An N atom (bonded to 4 Ti at 1.98 to 2.19 Å and 1 La at 2.50 Å; bonded to the added La; in the electrode's outer plane) at La on Ti's site (0.5 Å outside the electrode's outer plane) in a stack of TiN(001)/monoclinic HfO2(010)/TiN(001) capacitor with excess oxygen (3.7 atoms/nm²) was studied in r2SCAN ΔSCF (remark: atoms' shifts narrowly missed their lab check; one small model of the interface), where its core-level N 1s binding-energy shift (relative to the same atom without the defect) equals -0.53 eV.
Within r2SCAN+rVV10, N2O adsorbed on amorphous HfO2 with 6.7 OH per nm² (coverage 0.84 per nm², intact) (remark: one small patch, and a learned potential made the glass) is found to have a deformation energy of the surface of 0.04 eV, a deformation energy of the adsorbate of 0.00 eV, an interaction energy of the deformed adsorbate and surface of -0.52 eV, a nonlocal dispersion term of the adsorption energy of -0.23 eV, a zero-point energy change on adsorption of 0.03 eV and a highest harmonic wavenumber of the adsorbate of 2358 cm-1.
Within r2SCAN, a Zn atom (bonded to 4 O; 2.81 Å from the defect) at interstitial H (charge +1; as a hydroxyl; nearest metals Zn at 2.5 Å, Zn at 2.7 Å, Zn at 2.8 Å, Ga at 2.8 Å and Ga at 3.1 Å) in non-crystalline Ga-Zn oxide of metal composition Ga:Zn = 1:2 (remark: such values missed their lab check; a learned potential made the glass; includes a lasting rearrangement of the glass) is found to have a quadrupole coupling C_Q of ⁶⁷Zn of -26.3 MHz and a field-gradient asymmetry η of 0.53.
Within ωB97M-V//ωB97X-D3(BJ), the gas-phase dissociation GaH2(OSiMe3)⁻ → GaH2 + OSiMe3⁻ (remark: not checked against measurements) is found to have a dissociation energy at 0 K of 2.24 eV.
Methoxo(methyl)bis(methylcyclopentadienyl)hafnium adsorbed on a full inhibitor layer of acetic acid (bound by AcOH → C2H3O2* + ½ H2; 7.6 per nm²) on bare Ru(0001) (1.57 nm² cell, gas at 10 Pa) was studied in transition-state theory on rev-vdW-DF2//r2SCAN+rVV10 (remark: not checked against measurements; with estimated vibrations), where its log10 of the equilibrium fractional coverage by the intact molecule, ignoring reactions (250 °C) equals -11.0.
Within ωB97M-V/SMD//B3LYP-D4, the Si–N bond-breaking reaction between HF and Si(NH2)2F-NH2 (silicon nitride in the cluster approximation) under aqueous conditions (extra explicit waters: 3, etchant: 1 M, mechanism: associative) (remark: this method missed its lab check; the change with temperature is unreliable; ωB97M-V's Si-N barriers are far below those from measured etch rates) is found to have a Gibbs energy barrier at 80 °C (largest rise from the reactants or any minimum reached first) of 29.4 kJ/mol and a log10 of the Eyring rate per bond in s⁻¹ (80 °C, 1 mol/L of etchant) of 8.5.
adsorbed CO on Ir(211) was studied in r2SCAN+rVV10//rev-vdW-DF2 (remark: the same calculation in rev-vdW-DF2 missed its lab check), where its adsorption energy (negative if bound) equals -2.71 eV and its formation energy (against CH4(g), H2O(g) and H2(g)) equals 0.36 eV.
The reaction SiH3Me → SiH2Me* + H* (SiH3Me = methylsilane) on amorphous Al2O3 surface with an OH density of 7.2 nm⁻² (1.11 nm² supercell, gas pressure 10 Pa) was studied in transition-state theory on rev-vdW-DF2//r2SCAN+rVV10 (remark: this method missed its lab check on sticking probabilities; includes a surface proton's move; one patch of a glass that a learned potential made; the product can fall back, so it assumes a further step that takes 1 s; the slab has a lower form; with estimated vibrations), where its log10 of the net rate per site in s⁻¹, ignoring competing reactions (150 °C) equals -18.7, its log10 of the net rate per site in s⁻¹, ignoring competing reactions (250 °C) equals -17.9, its log10 of the net rate per site in s⁻¹, ignoring competing reactions (350 °C) equals -17.3 and its log10 of the net rate per site in s⁻¹, ignoring competing reactions (450 °C) equals -16.9.
Within r2SCAN, Al in fcc Rh at the Σ = 11 symmetric tilt boundary, GB plane (113), rotation axis [1-10] (one impurity atom per 0.84 nm²) (remark: only its sign was checked against measurements) is found to have a Rice-Wang change in the work of separation per solute atom (negative if embrittling) (solute at its most stable site on either fracture surface) of -0.12 eV and a change in the work of separation per area (solute at its most stable site on either fracture surface) of -0.02 J/m².
Within HSE06 on r2SCAN geometries, a Ga atom (bonded to 5 O; 3.88 Å from the defect) at an O vacancy (charge +2; the missing O was bonded to 1 In, 1 Ga and 2 Zn; nearest metals Zn at 2.2 Å, In at 2.5 Å, Ga at 2.7 Å, Zn at 3.0 Å and In at 3.5 Å) in non-crystalline InGaZnO4 formed by cooling at 3 kelvin per picosecond (remark: such values missed their lab check; a learned potential made the glass; includes a lasting rearrangement of the glass) is found to have a quadrupole coupling C_Q of ⁷¹Ga of 17.9 MHz.
the gas-phase ion-pair formation e⁻ + ZrCp2Cl2 → ZrCp2Cl⁺ + Cl⁻ + e⁻ was studied in ωB97M-V//ωB97X-D3(BJ) (remark: not checked against measurements), where its thermochemical threshold energy at 0 K equals 6.89 eV.
Within rev-vdW-DF2, the elementary step cyclo[CH(SiI2)CHCHCHCH]_ads → Cp_ads + SiI2_ads at the silicon-terminated Mo3Si(110) surface (remark: this method missed its lab check; the barrier may be too low, as DFT didn't follow the whole path; the barrier may be far too high, as the path may not begin at the reactant's lowest pose) is found to have an activation barrier from the adsorbed reactant of 1.02 eV.
Within transition-state theory on rev-vdW-DF2//r2SCAN+rVV10, the reaction O-H* + Mo(MeCp)(CO)2(NO) → O-Mo(CO)2(NO)* + MeCpH (Mo(MeCp)(CO)2(NO) = dicarbonyl(methylcyclopentadienyl)(nitrosyl)molybdenum) on methyl-terminated amorphous SiO2 with residual OH (2.8 Si-CH3 and 1.4 OH per nm²), a model of SiOCH (1.45 nm² supercell, gas pressure 10 Pa) (remark: not checked against measurements; one patch of a glass that a learned potential made; the slab may have a lower form) is found to have a Arrhenius activation energy of desorption of the gaseous product (250 °C) of 0.87 eV and a log10 of the rate constant of desorption of the gaseous product in s⁻¹ (250 °C) of 10.1.
Within r2SCAN, zincblende BN is found to have a top of the phonon bands (216-site supercell, without LO-TO splitting) of 1312 cm-1.
Within B3LYP-D4/C-PCM with 12 explicit outer waters, [Cu(C4H4NO2)(H2O)](aq) (linear, singlet, ligand bound by 1 amide N; ligand, in any protonation state: succinimidate) is found to have a mean bond length from Cu to the ligand's amide N of 1.884 Å, a mean bond length from Cu to water of 1.909 Å, a number of hydrogen bonds donated to the outer waters of 2 and a number of hydrogen bonds accepted from the outer waters of 4.
the reactant complex of the gas-phase protolysis Ir(acac)(CO)2 + CH3OH → Ir(CH3O)(CO)2 + Hacac (singlet; Hacac: acetylacetone (enol), acac: acetylacetonate) was studied in ωB97X-D3(BJ), where its H-O distance (bond that the reaction forms) equals 1.51 Å and its H-O Mayer bond order (bond that the reaction forms) equals 0.23.
Within PBE0-D3(BJ)/SMD//B3LYP-D4, Si-F bond scission by NH3 in the halogen-etched Si model cluster Si(SiH3)3-F in water (extra explicit waters: 3, etchant: 1 M, mechanism: associative) (remark: this method missed its lab check) is found to have a Gibbs energy of the reactant complex relative to the separated reactants (25 °C) of 28.7 kJ/mol, a Gibbs energy of the first transition state relative to the separated reactants (Si-N forms, 25 °C) of 52.2 kJ/mol, a Gibbs energy of the intermediate relative to the separated reactants (adduct, 25 °C) of 28.1 kJ/mol, a Gibbs energy of the second transition state relative to the separated reactants (Si-F breaks, 25 °C) of 75.4 kJ/mol and a Gibbs energy of the product complex relative to the separated reactants (25 °C) of 48.7 kJ/mol.
the oxidative addition reaction RhCl(CO) + NH3 → RhH(NH2)Cl(CO) in the gas phase was studied in PBE0-D3(BJ)//ωB97X-D3(BJ) (remark: the same calculation in ωB97M-V missed its lab check on activation energies), where its activation enthalpy at 298 K (from separated reactants, triplet path) equals 109.6 kJ/mol.
Within optB88-vdW//r2SCAN+rVV10, the reaction MoCl5 → MoCl4* + Cl* at a full inhibitor layer of bis(dimethylamino)dimethylsilane (bound by SiMe2(NMe2)2 + 2 H* → SiC4H13N* + C2H7N; 2.0 per nm²) on amorphous WO3 with 4.1 OH per nm² (a model of tungsten's native oxide) (1.46 nm² cell) (remark: not checked against measurements; from a constrained structure, not a true saddle; one patch of a glass that a learned potential made; other bonds change too; the reference layer relaxed to a lower form) is found to have a transition-state energy (relative to the separated reactants) of -0.33 eV and a shift of the transition-state energy by the inhibitor (inhibited less uninhibited surface, each at its best site) of 0.49 eV.
H interstitial in amorphous In2O3 (mean over samples) was studied in HISS + transition-state theory with r2SCAN prefactors (remark: a learned potential made the glass; the activation energy is too high, to judge by measurements), where its log10 of the defect's diffusivity in cm²/s (charge +1, at 100 °C) equals -19.1, its log10 of the defect's diffusivity in cm²/s (charge +1, at 200 °C) equals -15.3, its log10 of the defect's diffusivity in cm²/s (charge +1, at 300 °C) equals -12.9 and its log10 of the defect's diffusivity in cm²/s (charge +1, at 400 °C) equals -11.2.
the aqueous cleavage of the Ge-O bond of Ge(OH)F2-OGe(OH)3 (a cluster model of GeO2) by HF with H3O⁺ (3 further explicit waters, etchant at 1 mol/L, its parts already together, associative path) was studied in ωB97M-V/SMD//B3LYP-D4 (remark: this method missed its lab check), where its Gibbs energy barrier at 25 °C (largest rise from the reactants or any minimum reached first, even off the path) equals 42.6 kJ/mol and its log10 of the Eyring rate per bond in s⁻¹ (25 °C, 1 mol/L of preassociated etchant) equals 5.3.
Within rev-vdW-DF2, Ni(EtCp) adsorbed on Ni/Si-terminated NiSi(111) is found to have a shortest bond from adsorbate Ni to surface Si of 2.29 Å, a shortest bond from adsorbate Ni to surface Ni of 2.61 Å, a longest C-C bond length within the adsorbate of 1.53 Å and a longest Ni-C bond length within the adsorbate of 2.21 Å.
an O vacancy near the interface of amorphous HfO2 on amorphous Al2O3 (1.9 Å into the amorphous HfO2 from interface 1, total charge +2, reaction: H in the O vacancy + H on a nearby anion → the vacancy + H2) was studied in r2SCAN + transition-state theory with a kT/h prefactor (remark: one path at one site in one model; not checked against measurements), where its log10 of the zero-point-corrected reverse rate per second (at 125 °C) equals -17.1 and its log10 of the zero-point-corrected reverse rate per second (at 400 °C) equals -4.6.
gaseous InMe2Ph⁻ (doublet, anion of: dimethyl(phenyl)indium) was studied in ωB97X-D3(BJ), where its In-C distance (center to ligand) equals 2.223 Å, its smallest C-In-C angle equals 106 degrees and its largest C-In-C angle equals 112 degrees.